Computed values

Within r2SCAN meta-GGA, ordered Ta0.5Nb1.5Ni (space group Amm2) is found to have a longest distance from Ni to its first shell of neighbours of 2.847 Å.